Computed values

When Ca2RuH6 (Fm-3m) is calculated with r2SCAN meta-GGA, the formation enthalpy is -0.71 eV per atom.